Relaxed structures from a DFT study of Hf on Ge's site at the 90° Shockley partial in Ge (Fd-3m)

They can include metastable forms and reference structures, such as a clean host or a free molecule. Learned potentials proposed many of the starting structures, and made any amorphous part.

The defect in the dipole's cell (Ge575Hf, charge +2), relaxed in r2SCAN:
576
Lattice="19.6782 -19.7375 0.0104 21.9969 19.7375 -0.0297 0 0 16.0607" pbc="T T T"
Ge 20.493 -16.854 0.012
Ge 22.779 -16.019 0.013
Ge 15.709 -13.587 0.01
Ge 22.686 -13.556 0.009
Ge 18.03 -12.751 0.012
Ge 24.969 -12.692 0.006
Ge 11.003 -10.306 0.02
Ge 18.009 -10.279 0.009
Ge 24.946 -10.244 0.003
Ge 20.332 -9.457 0.006
Ge 20.372 -6.99 0.008
Ge 27.275 -6.981 -0.006
Ge 15.729 -6.166 0.003
Ge 22.697 -6.165 0.003
Ge 29.586 -6.185 0.012
Ge 8.617 -6.145 0.01
Ge 8.534 -3.668 -0.001
Ge 15.837 -3.694 0.006
Ge 22.814 -3.701 0.007
Ge 29.641 -3.739 0.03
Ge 3.834 -2.877 0.018
Ge 18.21 -2.884 0.004
Ge 25.146 -2.876 -0.003
Ge 31.888 -2.743 0.002
Ge 18.531 -0.429 0.013
Ge 1.129 0.414 0.022
Ge 20.867 0.412 -0.004
Ge 28.175 2.832 -0.003
Ge 35.47 2.78 -0.006
Ge 7.67 2.919 -0.004
Ge 21.156 2.869 0.006
Ge 14.358 3.017 0.017
Ge 30.58 3.608 0.043
Ge 23.499 3.7 0.007
Ge 37.782 3.678 -0.012
Ge 16.66 3.76 0.004
Ge 30.631 6.104 0.034
Ge 16.723 6.199 0.003
Ge 23.613 6.165 0.004
Ge 32.985 6.922 -0.004
Ge 19.029 7 -0.002
Ge 25.952 6.977 0.009
Ge 25.986 9.448 0.001
Ge 19.053 9.45 -0.005
Ge 14.457 10.259 0.012
Ge 21.356 10.278 -0.009
Ge 28.318 10.263 0.01
Ge 14.428 12.695 0.031
Ge 21.321 12.739 -0.016
Ge 28.294 12.742 -0.005
Ge 23.627 13.563 -0.014
Ge 23.526 16.026 -0.02
Ge 3.493 -0.411 0.079
Ge 7.951 0.449 0.074
Ge 13.928 0.638 0.278
Ge 32.747 -0.422 0.983
Ge 11.607 0.646 1.309
Ge 11.04 2.999 1.843
Ge 12.2 -6.087 1.945
Ge 12.238 -3.582 1.878
Ge 35.002 -0.646 1.863
Ge 8.716 7.073 1.937
Ge 17.024 -16.858 2.01
Ge 19.324 -16.021 2.018
Ge 19.22 -13.56 2.015
Ge 26.12 -13.521 1.998
Ge 14.494 -12.804 2.019
Ge 21.525 -12.736 2.013
Ge 14.495 -10.305 2.011
Ge 21.495 -10.274 2.011
Ge 28.378 -10.239 1.979
Ge 16.833 -9.469 2.019
Ge 30.695 -9.486 1.997
Ge 9.838 -9.438 2.028
Ge 23.799 -9.44 2.011
Ge 30.691 -7.064 2.001
Ge 16.873 -6.987 2.023
Ge 23.833 -6.985 2.011
Ge 9.846 -6.928 2.014
Ge 19.218 -6.174 2.017
Ge 26.143 -6.167 2.002
Ge 32.955 -6.191 2.039
Ge 5.038 -3.685 2.032
Ge 19.332 -3.704 2.024
Ge 26.242 -3.712 2.008
Ge 32.921 -3.728 2.039
Ge 35.249 -3.056 2.002
Ge 21.681 -2.878 2.013
Ge 28.554 -2.911 2.039
Ge 7.362 -2.827 2.043
Ge 14.681 -2.82 1.99
Ge 21.959 -0.419 2.012
Ge 28.806 -0.448 2
Ge 17.496 0.415 2.043
Ge 24.319 0.414 1.98
Ge 39.35 0.414 1.951
Ge 4.259 2.89 2.014
Ge 17.72 2.874 2.015
Ge 24.646 2.869 2.015
Ge 34.153 3.515 2.003
Ge 20.04 3.698 2.014
Ge 27.031 3.661 2.021
Ge 6.508 3.771 1.98
Ge 13.271 3.895 1.998
Ge 34.15 6.041 2
Ge 27.12 6.141 2.015
Ge 20.15 6.159 2.007
Ge 13.298 6.301 2.008
Ge 15.609 7.031 2.009
Ge 22.467 6.991 2.008
Ge 29.504 9.439 2.021
Ge 15.612 9.461 2.01
Ge 22.506 9.456 2.003
Ge 17.909 10.273 2
Ge 24.825 10.28 2.004
Ge 17.871 12.72 1.99
Ge 24.801 12.75 1.998
Ge 20.159 13.553 1.99
Ge 27.121 13.582 2.002
Ge 20.054 16.009 1.976
Ge 22.336 16.847 1.983
Ge 22.005 19.312 1.982
Ge 15.181 -0.388 2.089
Ge 4.669 0.436 2.085
Ge 31.681 2.78 2.122
Ge 29.478 6.939 2.051
Ge 7.083 -0.355 2.197
Ge 31.081 0.366 2.53
Ge 11.745 -0.359 3.612
Ge 11.135 -2.768 3.913
Ge 35.901 0.389 3.898
Ge 9.886 3.854 3.864
Ge 9.869 6.279 3.921
Ge 20.499 -16.85 4.027
Ge 22.783 -16.013 4.03
Ge 15.725 -13.576 4.021
Ge 22.68 -13.558 4.022
Ge 18.044 -12.748 4.023
Ge 24.971 -12.729 4.016
Ge 11.005 -10.303 4.031
Ge 18.017 -10.28 4.022
Ge 24.934 -10.282 4.014
Ge 20.338 -9.461 4.019
Ge 27.229 -9.465 3.995
Ge 13.333 -9.432 4.01
Ge 20.375 -6.995 4.02
Ge 27.234 -7.035 4.008
Ge 13.352 -6.927 3.988
Ge 29.544 -6.301 4.003
Ge 22.695 -6.167 4.017
Ge 8.687 -6.055 4.033
Ge 15.714 -6.135 4.028
Ge 29.571 -3.895 4.022
Ge 36.353 -3.801 4.032
Ge 15.792 -3.652 4.038
Ge 22.806 -3.706 4.018
Ge 8.675 -3.533 4.025
Ge 3.808 -2.884 4.027
Ge 18.186 -2.868 4.033
Ge 25.126 -2.883 4.012
Ge 3.468 -0.419 4.031
Ge 25.36 -0.423 4.01
Ge 38.259 -0.431 3.957
Ge 1.138 0.422 4.003
Ge 27.677 0.382 3.986
Ge 35.494 2.841 3.985
Ge 14.293 2.905 3.983
Ge 21.16 2.871 4.024
Ge 7.617 3.019 4.015
Ge 16.607 3.701 4.016
Ge 23.503 3.702 4.018
Ge 37.814 3.694 3.988
Ge 16.702 6.155 4.011
Ge 23.62 6.171 4.016
Ge 32.995 6.926 4.015
Ge 19.011 6.975 4.011
Ge 25.96 6.989 4.015
Ge 12.16 7.071 4.012
Ge 19.044 9.43 4.003
Ge 12.153 9.49 4.013
Ge 26.003 9.469 4.011
Ge 14.46 10.269 4.008
Ge 21.346 10.266 4.008
Ge 28.339 10.306 4.018
Ge 14.437 12.704 4.012
Ge 21.314 12.728 3.999
Ge 28.34 12.801 4.007
Ge 16.732 13.501 4.015
Ge 23.616 13.554 4.002
Ge 23.509 16.016 3.992
Ge 18.915 16.842 3.989
Ge 31.796 -2.978 4.128
Ge 18.499 -0.412 4.097
Ge 14.039 0.442 4.07
Ge 20.866 0.413 4.051
Ge 28.162 2.82 4.056
Ge 30.637 6.099 4.088
Ge 30.598 3.599 4.16
Ge 8.045 0.63 4.301
Ge 31.2 -0.659 4.781
Ge 10.357 0.637 5.341
Ge 28.902 -0.644 5.817
Ge 34.947 -0.458 5.94
Ge 10.919 2.98 5.872
Ge 17.014 -16.86 6.035
Ge 19.318 -16.028 6.038
Ge 19.215 -13.564 6.036
Ge 26.115 -13.51 6.039
Ge 14.551 -12.741 6.03
Ge 21.521 -12.745 6.033
Ge 14.524 -10.262 6.017
Ge 21.485 -10.283 6.031
Ge 28.381 -10.258 5.998
Ge 23.789 -9.461 6.022
Ge 30.684 -9.464 6.029
Ge 9.838 -9.442 6.04
Ge 16.856 -9.449 6.028
Ge 16.89 -6.978 6.026
Ge 23.813 -7.01 6.026
Ge 30.681 -7.043 6.03
Ge 9.847 -6.937 6.037
Ge 32.985 -6.276 6.046
Ge 19.231 -6.169 6.027
Ge 26.117 -6.208 6.016
Ge 12.195 -6.093 6.012
Ge 26.178 -3.771 6.024
Ge 5.018 -3.702 6.027
Ge 19.346 -3.705 6.03
Ge 12.226 -3.59 5.988
Ge 28.478 -3.028 6.007
Ge 21.692 -2.875 6.028
Ge 35.185 -2.933 6.001
Ge 7.323 -2.82 6.021
Ge 21.992 -0.42 6.048
Ge 24.323 0.425 6.035
Ge 39.393 0.417 5.965
Ge 4.259 2.901 6.03
Ge 17.704 2.87 6.032
Ge 24.633 2.88 6.034
Ge 13.23 3.739 5.999
Ge 20.033 3.691 6.028
Ge 27.002 3.691 6.035
Ge 34.319 3.673 6.031
Ge 6.514 3.79 6.044
Ge 34.228 6.148 6.018
Ge 13.264 6.186 6.004
Ge 20.145 6.156 6.023
Ge 27.108 6.163 6.031
Ge 8.728 7.045 5.956
Ge 15.574 6.983 6.01
Ge 22.466 6.982 6.022
Ge 15.597 9.425 6.006
Ge 22.502 9.449 6.017
Ge 29.495 9.465 6.032
Ge 17.903 10.231 6.012
Ge 24.823 10.269 6.018
Ge 17.883 12.673 6.005
Ge 24.793 12.739 6.01
Ge 20.16 13.548 6.005
Ge 27.111 13.569 6.012
Ge 20.072 16.009 5.997
Ge 22.353 16.849 6.004
Ge 22.062 19.321 5.996
Ge 32.965 -3.856 6.064
Ge 14.639 -2.819 6.072
Ge 6.797 -0.382 6.13
Ge 4.49 0.43 6.071
Ge 17.327 0.423 6.109
Ge 31.995 2.815 6.133
Ge 29.457 6.98 6.056
Ge 14.9 -0.35 6.211
Ge 32.68 0.407 6.345
Ge 10.227 -0.391 7.622
Ge 10.857 -2.804 7.919
Ge 27.933 0.354 7.904
Ge 36.044 0.371 7.944
Ge 9.887 3.838 7.913
Ge 22.778 -16.02 8.048
Ge 15.725 -13.568 8.045
Ge 22.684 -13.558 8.042
Ge 18.044 -12.741 8.046
Ge 24.967 -12.696 8.038
Ge 11.007 -10.295 8.05
Ge 18.015 -10.27 8.042
Ge 24.942 -10.25 8.034
Ge 13.344 -9.456 8.027
Ge 20.337 -9.453 8.039
Ge 27.245 -9.435 8.007
Ge 13.379 -6.967 8.004
Ge 20.373 -6.986 8.042
Ge 27.269 -6.994 8.022
Ge 15.733 -6.161 8.036
Ge 22.697 -6.164 8.036
Ge 29.579 -6.201 8.037
Ge 8.617 -6.143 8.041
Ge 29.619 -3.757 8.038
Ge 36.344 -3.807 7.98
Ge 8.533 -3.667 8.03
Ge 15.84 -3.69 8.039
Ge 22.809 -3.698 8.042
Ge 18.214 -2.881 8.04
Ge 25.139 -2.875 8.03
Ge 25.519 -0.427 7.986
Ge 38.348 -0.439 7.986
Ge 20.881 0.412 8.045
Ge 28.205 2.823 8.002
Ge 35.519 2.812 8.038
Ge 7.667 2.918 8.027
Ge 21.156 2.869 8.04
Ge 14.356 3.017 8.048
Ge 23.498 3.699 8.042
Ge 37.821 3.701 8.029
Ge 16.657 3.764 8.033
Ge 30.645 6.104 8.039
Ge 16.719 6.204 8.029
Ge 23.611 6.165 8.036
Ge 9.86 6.261 7.966
Ge 32.997 6.937 8.024
Ge 12.16 7.035 8.007
Ge 19.027 6.997 8.03
Ge 25.95 6.976 8.039
Ge 19.052 9.446 8.027
Ge 25.985 9.448 8.031
Ge 12.156 9.457 8.01
Ge 14.47 10.219 8.019
Ge 21.354 10.278 8.023
Ge 28.314 10.272 8.04
Ge 14.456 12.641 8.023
Ge 21.321 12.739 8.018
Ge 28.292 12.748 8.025
Ge 16.734 13.493 7.996
Ge 23.626 13.564 8.02
Ge 23.528 16.027 8.018
Ge 18.912 16.828 7.997
Ge 20.491 -16.854 8.052
Ge 31.934 -3.013 8.101
Ge 3.835 -2.876 8.054
Ge 3.493 -0.411 8.124
Ge 18.54 -0.426 8.055
Ge 1.128 0.414 8.081
Ge 7.948 0.449 8.104
Ge 30.615 3.603 8.063
Ge 13.927 0.638 8.309
Ge 32.547 -0.672 8.544
Ge 11.604 0.646 9.338
Ge 34.78 -0.653 9.758
Ge 12.237 -3.581 9.909
Ge 11.039 2.998 9.874
Ge 26.117 -13.525 10.03
Ge 21.523 -12.737 10.048
Ge 14.497 -10.302 10.044
Ge 21.495 -10.274 10.044
Ge 28.372 -10.251 10.011
Ge 30.685 -9.497 10.029
Ge 23.8 -9.44 10.043
Ge 30.682 -7.077 10.032
Ge 23.836 -6.984 10.042
Ge 9.847 -6.928 10.045
Ge 26.148 -6.166 10.031
Ge 12.2 -6.086 9.977
Ge 33.013 -3.973 10.04
Ge 26.246 -3.71 10.037
Ge 35.241 -3.043 10.002
Ge 14.681 -2.819 10.022
Ge 28.829 -0.455 10.033
Ge 24.395 0.405 10.023
Ge 39.328 0.404 10.042
Ge 4.259 2.888 10.048
Ge 17.717 2.881 10.047
Ge 24.662 2.865 10.038
Ge 34.172 3.525 10.036
Ge 27.048 3.648 10.035
Ge 20.039 3.699 10.047
Ge 6.506 3.768 10.013
Ge 13.27 3.894 10.028
Ge 34.154 6.048 10.028
Ge 27.127 6.133 10.036
Ge 20.148 6.159 10.04
Ge 13.296 6.3 10.039
Ge 15.608 7.029 10.04
Ge 22.466 6.991 10.04
Ge 8.712 7.064 9.969
Ge 29.504 9.439 10.041
Ge 15.612 9.458 10.043
Ge 22.504 9.456 10.035
Ge 17.908 10.27 10.031
Ge 24.824 10.279 10.036
Ge 17.869 12.715 10.024
Ge 24.801 12.748 10.031
Ge 20.157 13.551 10.025
Ge 27.121 13.581 10.035
Ge 20.053 16.007 10.015
Ge 22.334 16.845 10.021
Ge 21.992 19.309 10.045
Ge 17.019 -16.866 10.064
Ge 19.32 -16.025 10.061
Ge 19.217 -13.562 10.053
Ge 14.496 -12.8 10.052
Ge 16.835 -9.467 10.052
Ge 9.839 -9.438 10.059
Ge 16.876 -6.985 10.056
Ge 32.998 -6.368 10.061
Ge 19.221 -6.171 10.051
Ge 5.038 -3.687 10.066
Ge 19.337 -3.7 10.06
Ge 21.689 -2.874 10.051
Ge 28.563 -2.912 10.054
Ge 7.362 -2.827 10.076
Ge 15.18 -0.387 10.121
Ge 22.007 -0.418 10.053
Ge 4.673 0.435 10.124
Ge 17.494 0.421 10.076
Ge 31.71 2.795 10.133
Ge 29.482 6.939 10.059
Ge 7.086 -0.356 10.231
Ge 31.152 0.372 10.171
Ge 11.743 -0.36 11.641
Ge 11.134 -2.768 11.943
Ge 9.887 3.852 11.895
Ge 24.973 -12.725 12.048
Ge 24.939 -10.274 12.046
Ge 27.236 -9.456 12.027
Ge 13.33 -9.436 12.042
Ge 27.248 -7.02 12.038
Ge 13.351 -6.93 12.019
Ge 29.558 -6.271 12.039
Ge 22.702 -6.163 12.049
Ge 31.9 -3.137 12.032
Ge 25.152 -2.872 12.048
Ge 38.102 -0.451 11.989
Ge 35.635 0.281 11.957
Ge 1.143 0.42 12.044
Ge 35.432 2.771 12.037
Ge 14.292 2.906 12.014
Ge 7.619 3.017 12.046
Ge 16.604 3.707 12.05
Ge 23.513 3.697 12.043
Ge 37.762 3.655 12.029
Ge 16.699 6.163 12.049
Ge 23.624 6.168 12.043
Ge 9.869 6.276 11.953
Ge 32.989 6.917 12.045
Ge 19.009 6.977 12.043
Ge 25.967 6.982 12.04
Ge 12.159 7.068 12.044
Ge 19.04 9.431 12.037
Ge 12.151 9.487 12.046
Ge 26.005 9.463 12.038
Ge 21.344 10.266 12.041
Ge 28.342 10.297 12.046
Ge 21.31 12.728 12.033
Ge 28.342 12.793 12.037
Ge 16.722 13.509 12.04
Ge 23.615 13.551 12.034
Ge 23.506 16.012 12.027
Ge 18.896 16.842 12.018
Ge 20.5 -16.852 12.064
Ge 22.784 -16.012 12.064
Ge 15.699 -13.607 12.057
Ge 22.682 -13.556 12.055
Ge 18.024 -12.765 12.057
Ge 11.004 -10.31 12.061
Ge 18.01 -10.292 12.054
Ge 20.334 -9.465 12.051
Ge 20.379 -6.997 12.053
Ge 8.687 -6.058 12.064
Ge 15.712 -6.136 12.06
Ge 29.588 -3.848 12.053
Ge 36.333 -3.789 12.051
Ge 15.792 -3.653 12.069
Ge 22.823 -3.7 12.053
Ge 8.675 -3.536 12.056
Ge 3.805 -2.887 12.062
Ge 18.186 -2.867 12.065
Ge 3.472 -0.422 12.068
Ge 18.506 -0.411 12.124
Ge 25.466 -0.42 12.065
Ge 14.036 0.443 12.099
Ge 20.878 0.412 12.076
Ge 27.827 0.38 12.093
Ge 28.175 2.835 12.081
Ge 21.167 2.87 12.051
Ge 30.632 6.103 12.091
Ge 14.466 10.239 12.06
Ge 14.448 12.661 12.084
Ge 31.825 -0.732 12.215
Ge 30.582 3.614 12.169
Ge 8.051 0.629 12.332
Ge 10.361 0.637 13.374
Ge 10.921 2.98 13.903
Ge 14.506 -10.292 14.046
Ge 28.38 -10.259 14.029
Ge 26.143 -6.176 14.047
Ge 12.193 -6.096 14.042
Ge 12.224 -3.592 14.018
Ge 35.176 -2.928 14.03
Ge 29.122 -0.561 13.981
Ge 34.515 -0.532 14.025
Ge 39.333 0.398 13.963
Ge 13.231 3.74 14.03
Ge 13.265 6.186 14.037
Ge 8.727 7.045 13.987
Ge 22.469 6.981 14.05
Ge 22.504 9.447 14.046
Ge 17.898 10.239 14.044
Ge 24.826 10.266 14.046
Ge 17.873 12.683 14.035
Ge 24.795 12.735 14.039
Ge 20.153 13.55 14.037
Ge 27.114 13.562 14.042
Ge 20.055 16.011 14.028
Ge 22.34 16.847 14.033
Ge 22.025 19.316 14.01
Ge 16.995 -16.875 14.062
Ge 19.303 -16.035 14.067
Ge 19.209 -13.57 14.066
Ge 26.116 -13.51 14.069
Ge 14.509 -12.782 14.061
Ge 21.518 -12.743 14.063
Ge 21.49 -10.279 14.061
Ge 16.841 -9.467 14.057
Ge 30.679 -9.465 14.059
Ge 9.837 -9.449 14.07
Ge 23.797 -9.448 14.052
Ge 16.884 -6.991 14.055
Ge 23.832 -6.992 14.057
Ge 30.673 -7.045 14.066
Ge 9.846 -6.942 14.067
Ge 32.966 -6.271 14.097
Ge 19.226 -6.176 14.056
Ge 32.958 -3.848 14.111
Ge 5.021 -3.708 14.058
Ge 19.346 -3.71 14.058
Ge 26.238 -3.73 14.052
Ge 21.695 -2.877 14.057
Ge 28.55 -2.944 14.06
Ge 7.325 -2.822 14.051
Ge 14.636 -2.819 14.101
Ge 22.003 -0.422 14.069
Ge 4.502 0.431 14.098
Ge 17.323 0.424 14.132
Ge 24.341 0.42 14.056
Ge 31.828 2.7 14.143
Ge 4.264 2.9 14.059
Ge 17.706 2.871 14.061
Ge 24.638 2.877 14.062
Ge 34.198 3.578 14.065
Ge 20.036 3.692 14.054
Ge 27.005 3.69 14.067
Ge 6.518 3.791 14.074
Ge 34.18 6.078 14.05
Ge 20.147 6.157 14.052
Ge 27.109 6.16 14.061
Ge 15.573 6.986 14.056
Ge 29.463 6.963 14.085
Ge 15.594 9.428 14.067
Ge 29.497 9.451 14.062
Ge 6.805 -0.384 14.16
Ge 14.897 -0.351 14.238
Hf 31.786 0.035 14.649
Ge 10.23 -0.392 15.654
Ge 10.858 -2.804 15.949
Ge 35.932 0.331 15.889
Ge 9.889 3.841 15.944
Ge 27.249 -9.425 16.036
Ge 13.376 -6.974 16.033
Ge 36.328 -3.802 16.015
Ge 25.481 -0.426 16.037
Ge 38.279 -0.436 15.981
Ge 27.877 0.365 15.968
Ge 9.862 6.264 15.996
Ge 12.162 7.038 16.038
Ge 12.157 9.461 16.04
Ge 16.722 13.5 16.029
Ge 18.897 16.837 16.029
Ge 13.338 -9.464 16.056
